Simulation summary

| crystal | symmetry | system | method | E(pair) − E(isolated defects) [eV] |
|---|---|---|---|---|
| La$_{6}$Sc$_{3}$CoPt$_{5}$ | C2/m | far pair | PET-MAD-S 1.6 (machine-learned potential) | 0.009 |